Computed values

Within PBE, the point defect V_Ta^{×} in TiTaC2 (P4/mmm, #123) (32 atoms/cell) is found to have a density of states within about 0.4 eV of the Fermi level of 0.271 states/eV per atom.
Within PBEsol, hcp platinum (P6_3/mmc, #194) (remark: doubtful) is found to have a density of states within about 0.4 eV of the Fermi level of 1.565 states/eV per atom.
Cr substituting for Nb in TaNbC2 (P4/mmm) (1 in 8) was studied in PBEsol, where its density of states within about 0.4 eV of the Fermi level equals 0.372 states/eV per atom, its spin polarisation near the Fermi level equals 7.92 %, its net spin moment of the cell equals 1.499 μB and its largest spin moment on one atom equals 1.778 μB.
Within PBEsol, the point defect C_i^{×} in CsCl-type ruthenium monosilicide (Pm-3m, #221) (32 atoms/cell) (remark: doubtful) is found to have a density of states within about 0.4 eV of the Fermi level of 0.279 states/eV per atom.
Within r²SCAN, Sn substituting for Al (next to 1 Cu and 6 Pt) in Pt3CuAl4 (R3) (6.25% Sn) is found to have a density of states within about 0.4 eV of the Fermi level of 0.234 states/eV per atom.
Within PBEsol, Nb6CN2 (P-3m1) is found to have a density of states within about 0.4 eV of the Fermi level of 0.421 states/eV per atom.
Within PBE, the point defect Si_W^{×} (site 2 of 3) in WSiC2 (P3m1, #156) (48 atoms/cell) is found to have a density of states within about 0.4 eV of the Fermi level of 0.360 states/eV per atom.
Within WC, AgCu2Sn (Pmm2) is found to have a density of states within about 0.4 eV of the Fermi level of 0.263 states/eV per atom.
Within LDA, TiNiCd (P-62m) is found to have a density of states within about 0.4 eV of the Fermi level of 0.945 states/eV per atom.
Within PBEsol, Sn3Ge2C3 (Cmm2, #35) is found to have a density of states within about 0.4 eV of the Fermi level of 0.336 states/eV per atom.
Sr2TiRuO6 (I4/m, #87) was studied in PBE, where its density of states within about 0.4 eV of the Fermi level equals 0.267 states/eV per atom, its spin polarisation near the Fermi level equals -51.19 % and its largest spin moment on one atom equals 1.512 μB.
Within r²SCAN, VNbAs2Cl2 (P2/m, #10) is found to have a density of states within about 0.4 eV of the Fermi level of 0.337 states/eV per atom and a largest spin moment on one atom of 1.875 μB.
NbWS2Se2 (P3m1, #156) was studied in r²SCAN (remark: doubtful), where its density of states within about 0.4 eV of the Fermi level equals 0.366 states/eV per atom.
The point defect V_Cu^{×} (site 1 of 3) in SnCuO2 (Pm, #6) (24 atoms/cell) was studied in PBE (remark: doubtful: the average over energy may be far from the value at the Fermi level itself, and can even change the other way), where its density of states within about 0.4 eV of the Fermi level equals 0.405 states/eV per atom.
Within PBEsol, ordered Zn0.5Cd0.5Ni2O4 (F-43m, #216) is found to have a density of states within about 0.4 eV of the Fermi level of 0.548 states/eV per atom, a spin polarisation near the Fermi level of 71.52 % and a largest spin moment on one atom of 0.724 μB.
Au substituting for Co (site 2 of 4) in FeCo7 (P4/mmm) (3.57% Au) was studied in PBE, where its density of states within about 0.4 eV of the Fermi level equals 1.112 states/eV per atom, its spin polarisation near the Fermi level equals -54.90 %, its net spin moment of the cell equals 53.49 μB and its largest spin moment on one atom equals 2.587 μB.